Calculated properties

Crystal; Case; Theory; Remark; Result
free pair of neutral helium and silicon atoms; zero of energy at infinitely separated atoms, lowest electronic state obtained; scalar-relativistic PBE0; not checked against measurements; "potential energy of interaction with the atoms 0.05 Å apart 5835.9 eV; potential energy of interaction with the atoms 0.07 Å apart 3751.9 eV; potential energy of interaction with the atoms 0.1 Å apart 2257.8 eV; potential energy of interaction with the atoms 0.125 Å apart 1595.6 eV; potential energy of interaction with the atoms 0.15 Å apart 1177.9 eV; potential energy of interaction with the atoms 0.2 Å apart 705.7 eV"
free pair of neutral palladium and bismuth atoms; zero of energy at infinitely separated atoms, lowest electronic state obtained; scalar-relativistic CCSD(T); not checked against measurements; "potential energy of interaction with the atoms 0.8 Å apart 831.5 eV; potential energy of interaction with the atoms 0.9 Å apart 514.2 eV; potential energy of interaction with the atoms 1 Å apart 327.0 eV; potential energy of interaction with the atoms 1.1 Å apart 212.4 eV"
free pair of neutral hafnium and lead atoms; zero of energy at infinitely separated atoms, lowest electronic state obtained; scalar-relativistic LDA; not checked against measurements; "potential energy of interaction with the atoms 0.45 Å apart 7774.5 eV; potential energy of interaction with the atoms 0.5 Å apart 5434.4 eV; potential energy of interaction with the atoms 0.6 Å apart 2781.7 eV; potential energy of interaction with the atoms 0.7 Å apart 1539.5 eV; potential energy of interaction with the atoms 0.8 Å apart 891.1 eV; potential energy of interaction with the atoms 0.9 Å apart 534.8 eV"
an isolated pair of neutral Al and P atoms; lowest electronic state found, relative to the separate atoms; scalar-relativistic r2SCAN; not checked against measurements; "potential energy of interaction with the atoms 0.125 Å apart 9978.1 eV; potential energy of interaction with the atoms 0.15 Å apart 7340.6 eV; potential energy of interaction with the atoms 0.2 Å apart 4299.1 eV; potential energy of interaction with the atoms 0.25 Å apart 2701.9 eV; potential energy of interaction with the atoms 0.3 Å apart 1805.7 eV; potential energy of interaction with the atoms 0.35 Å apart 1277.0 eV"